r²SCAN gives a cubic double perovskite barium magnesium tungstate(100) slab a surface energy of 1.3 J m-2.
r²SCAN predicts that the (20-1) surface of brezinaite (Cr3S4) (C2/m) has a surface energy of 0.5 J m-2.